DFT results

PbVO3 (space group P4mm, No. 99)
functional: r2SCAN+U
net magnetization: 0.00 Bohr magnetons per atom

SrMn2F6 (space group P-31m)
functional: r2SCAN+U
net magnetization: 1.11 Bohr magnetons per atom

NiInGaF6 (space group P312, No. 149)
functional: r2SCAN+U
net magnetization: 0.22 Bohr magnetons per atom

CuCrF5 (space group C2/c)
functional: r2SCAN+U
net magnetization: 0.00 Bohr magnetons per atom

Ag2ZnF5 (space group Cc, No. 9)
functional: r2SCAN
net magnetization: 0.12 Bohr magnetons per atom

Ag6MgF12 (space group R-3)
functional: r2SCAN
net magnetization: 0.21 Bohr magnetons per atom

EuAl2S4 (space group Cccm, No. 66)
functional: r2SCAN
net magnetization: 1.00 Bohr magnetons per atom

Ag4MnSb2S6 (space group P2_1/c, No. 14)
functional: r2SCAN
net magnetization: 0.00 Bohr magnetons per atom

Y6CrSi2S14 (space group P1, No. 1)
functional: r2SCAN
net magnetization: 0.00 Bohr magnetons per atom

La3AlCrS7 (space group P21)
functional: r2SCAN
net magnetization: 0.00 Bohr magnetons per atom

La3Re2O10 (space group C2/m, No. 12)
functional: r2SCAN
net magnetization: 0.00 Bohr magnetons per atom

CuTiF6 (space group P-1, No. 2)
functional: r2SCAN
net magnetization: 0.00 Bohr magnetons per atom

MnGa2Cl8 (space group Pc, No. 7)
functional: r2SCAN+U+rVV10
net magnetization: 0.45 Bohr magnetons per atom

SrVO3 (space group P4/mbm, No. 127)
functional: r2SCAN+U
net magnetization: 0.00 Bohr magnetons per atom

Ag2P2O7 (space group C2/c, No. 15)
functional: r2SCAN
net magnetization: 0.00 Bohr magnetons per atom

AuCr2Se4 (space group Fd-3m, No. 227)
functional: r2SCAN
net magnetization: 0.78 Bohr magnetons per atom